Calculated properties

monoclinic ZrO2 in P21/c, interstitial H next to interstitial O, charge +1, on the O site with 3 Zr at 2.05 to 2.16 Å; DFT-r2SCAN (remark: such values missed their lab check, which had only other elements); initial-state Zr 3d binding-energy shift from the perfect crystal (one atom 1.7 Å from the defect's centre) 0.41 eV; initial-state Zr 3d binding-energy shift from the perfect crystal (one atom 2.2 Å from the defect's centre) 0.39 eV; initial-state Zr 3d binding-energy shift from the perfect crystal (one atom 2.5 Å from the defect's centre) 0.33 eV; initial-state Zr 3d binding-energy shift from the perfect crystal (one atom 3.5 Å from the defect's centre) 0.42 eV; initial-state Zr 3d binding-energy shift from the perfect crystal (one atom 4.1 Å from the defect's centre) 0.16 eV
HfZrO4 in Pc, C on O's site next to a vacancy of O, polar orthorhombic phase, Hf and Zr in alternate (001) planes, charge -2, on the O site with 2 Hf at 2.13 to 2.25 Å and 2 Zr at 2.13 to 2.26 Å and the O site with 2 Hf at 2.12 to 2.24 Å and 2 Zr at 2.15 to 2.26 Å; DFT-r2SCAN (remark: such values missed their lab check, which had only other elements); initial-state Zr 3d binding-energy shift from the perfect crystal (one atom 4.4 Å from the defect's centre) -0.47 eV